Calculated properties

g-C3N4 (P-6m2) was studied in r2SCAN+rVV10 with independent particles and HSE06's gap, where absorption reaches 1 per μm, where its photon energy at which absorption reaches 1 per μm equals 3.24 eV.
Within r2SCAN+rVV10 with independent particles and HSE06's gap, where absorption reaches 1 per μm, PbTiO3 (lead titanium oxide) (R3m) (gap: HSE06, wavelength: 589, thickness: 500) (remark: by direct transitions alone, 0.34 eV above the indirect gap) is found to have a photon energy at which absorption reaches 1 per μm of 3.70 eV.
TcTiHg3O3F7 (Pc) was studied in r2SCAN with independent particles and HSE06's gap, where absorption reaches 1 per μm (remark: by direct transitions alone, 0.06 eV above the indirect gap), where its photon energy at which absorption reaches 1 per μm equals 2.31 eV.
Within r2SCAN with independent particles and HSE06's gap, where absorption reaches 1 per μm, Hg3Ge3Si5O17 (P1) (remark: by direct transitions alone, 0.10 eV above the indirect gap) is found to have a photon energy at which absorption reaches 1 per μm of 3.30 eV.
Within r2SCAN+rVV10 with independent particles and HSE06's gap, where absorption reaches 1 per μm, Rb2PtCl4 (rubidium platinum chloride) (P4/mmm) is found to have a photon energy at which absorption reaches 1 per μm of 5.35 eV.
Within r2SCAN with independent particles and HSE06's gap, where absorption reaches 1 per μm, LiCa3NbN4 (lithium calcium niobium nitride) (C2/c) (remark: by direct transitions alone, 0.92 eV above the indirect gap) is found to have a photon energy at which absorption reaches 1 per μm of 2.91 eV.
Within r2SCAN with independent particles and HSE06's gap, where absorption reaches 1 per μm, MoLiAsO6 (R3) (remark: by direct transitions alone, 0.53 eV above the indirect gap) is found to have a photon energy at which absorption reaches 1 per μm of 3.73 eV.
SnSbSF3 (P1) was studied in r2SCAN with independent particles and HSE06's gap, where absorption reaches 1 per μm (remark: by direct transitions alone, 0.11 eV above the indirect gap), where its photon energy at which absorption reaches 1 per μm equals 3.51 eV.
Tc4O11F6 (P-1) was studied in r2SCAN+rVV10 with independent particles and HSE06's gap, where absorption reaches 1 per μm, where its photon energy at which absorption reaches 1 per μm equals 3.17 eV.
Rb3(NO2)Br2 (P1) (gap: HSE06, wavelength: 589, thickness: 500) was studied in r2SCAN+rVV10 with independent particles and HSE06's gap, where absorption reaches 1 per μm (remark: by direct transitions alone, 0.14 eV above the indirect gap), where its photon energy at which absorption reaches 1 per μm equals 4.74 eV.
ZnCdGe2As4 (I-4) was studied in r2SCAN with independent particles and r2SCAN's gap, where absorption reaches 1 per μm, where its photon energy at which absorption reaches 1 per μm equals 0.53 eV.
Within r2SCAN with independent particles and G0W0's gap, where absorption reaches 1 per μm, Na3Hg6Sn4F23 (sodium mercury tin fluoride) (P1) (gap: G0W0, wavelength: 589, thickness: 500) (remark: by direct transitions alone, 0.18 eV above the indirect gap) is found to have a photon energy at which absorption reaches 1 per μm of 4.66 eV.
GaHgAsS (R3m) was studied in an independent-particle absorption spectrum (r2SCAN, shifted to HSE06's gap), where its photon energy at which absorption reaches 1 per μm equals 0.87 eV, its electronic permittivity by independent particles equals 9.59, its spread of the onset of absorption between polarisations equals 0.49 eV and its theoretical height of the onset of absorption above the band gap equals 0.05 eV.
Na5As2H (R3m) was studied in r2SCAN with independent particles and r2SCAN's gap, where absorption reaches 1 per μm, where its photon energy at which absorption reaches 1 per μm equals 1.00 eV.
GeSe2 (Pna2_1) was studied in r2SCAN+D4 with independent particles and r2SCAN+D4's gap, where absorption reaches 1 per μm (remark: by direct transitions alone, 0.33 eV above the indirect gap), where its photon energy at which absorption reaches 1 per μm equals 2.11 eV.
Within r2SCAN with independent particles and HSE06's gap, where absorption reaches 1 per μm, tetragonal NbO5P (remark: by direct transitions alone, 0.25 eV above the indirect gap) is found to have a photon energy at which absorption reaches 1 per μm of 5.22 eV.
Ca2BCF3 (Pcca) was studied in r2SCAN+rVV10 with independent particles and HSE06's gap, where absorption reaches 1 per μm (remark: by direct transitions alone, 0.07 eV above the indirect gap), where its photon energy at which absorption reaches 1 per μm equals 1.79 eV.
Within an independent-particle absorption spectrum (r2SCAN, shifted to HSE06's gap), KCuO (potassium copper oxide) (I4/mmm) (remark: by direct transitions alone, 0.20 eV above the indirect gap) is found to have a photon energy at which absorption reaches 1 per μm of 3.10 eV.
Cs2CdGe4 (Imm2) (gap: HSE06, wavelength: 1550, thickness: 500) was studied in r2SCAN+rVV10 with independent particles and HSE06's gap, where absorption reaches 1 per μm (remark: by direct transitions alone, 0.51 eV above the indirect gap), where its photon energy at which absorption reaches 1 per μm equals 2.18 eV.
In2SnI4 (indium tin iodide) (Cmmm) was studied in r2SCAN+rVV10 with independent particles and HSE06's gap, where absorption reaches 1 per μm (remark: by direct transitions alone, 0.52 eV above the indirect gap), where its photon energy at which absorption reaches 1 per μm equals 1.83 eV.
Within r2SCAN+D4 with independent particles and r2SCAN+D4's gap, where absorption reaches 1 per μm, LuLaCCl2 (P3m1) is found to have a photon energy at which absorption reaches 1 per μm of 1.12 eV.
CuGa5Ti2O12 (Pbam) was studied in r2SCAN with independent particles and HSE06's gap, where absorption reaches 1 per μm (remark: by direct transitions alone, 0.78 eV above the indirect gap), where its photon energy at which absorption reaches 1 per μm equals 2.92 eV.
Ta2MgO3N2 (C2/m) was studied in r2SCAN with independent particles and HSE06's gap, where absorption reaches 1 per μm, where its photon energy at which absorption reaches 1 per μm equals 2.88 eV.
SrTi2SnO6 (R3m) was studied in r2SCAN with independent particles and HSE06's gap, where absorption reaches 1 per μm (remark: by direct transitions alone, 0.31 eV above the indirect gap), where its photon energy at which absorption reaches 1 per μm equals 2.88 eV.
Sb4O5 (Imm2) was studied in r2SCAN with independent particles and HSE06's gap, where absorption reaches 1 per μm (remark: by direct transitions alone, 0.08 eV above the indirect gap), where its photon energy at which absorption reaches 1 per μm equals 3.18 eV.
Within r2SCAN with independent particles and HSE06's gap, where absorption reaches 1 per μm, layered trirutile MoNbLiO6 (remark: by direct transitions alone, 0.60 eV above the indirect gap) is found to have a photon energy at which absorption reaches 1 per μm of 4.07 eV.
Within r2SCAN+rVV10 with independent particles and HSE06's gap, where absorption reaches 1 per μm, NaCuS (sodium copper sulfide) (Cmcm) (remark: by direct transitions alone, 0.73 eV above the indirect gap) is found to have a photon energy at which absorption reaches 1 per μm of 3.40 eV.
ZnIn2Te4 (zinc indium telluride) (I-4) was studied in r2SCAN+rVV10 with independent particles and r2SCAN+rVV10's gap, where absorption reaches 1 per μm, where its photon energy at which absorption reaches 1 per μm equals 1.45 eV.
Within r2SCAN with independent particles and r2SCAN's gap, where absorption reaches 1 per μm, Ca3AsH3 (Pm-3m) (remark: by direct transitions alone, 0.50 eV above the indirect gap) is found to have a photon energy at which absorption reaches 1 per μm of 3.24 eV.
Ge2ICl3 (Pm) (gap: HSE06, wavelength: 589, thickness: 500) was studied in r2SCAN with independent particles and HSE06's gap, where absorption reaches 1 per μm (remark: by direct transitions alone, 0.08 eV above the indirect gap), where its photon energy at which absorption reaches 1 per μm equals 1.76 eV.
β-SbO2 was studied in r2SCAN with independent particles and HSE06's gap, where absorption reaches 1 per μm (remark: by direct transitions alone, 0.49 eV above the indirect gap), where its photon energy at which absorption reaches 1 per μm equals 4.00 eV.
Within r2SCAN with independent particles and HSE06's gap, where absorption reaches 1 per μm, Li4Sr3Ti2N6 (lithium strontium titanium nitride) (C2/m) (remark: by direct transitions alone, 0.24 eV above the indirect gap) is found to have a photon energy at which absorption reaches 1 per μm of 2.81 eV.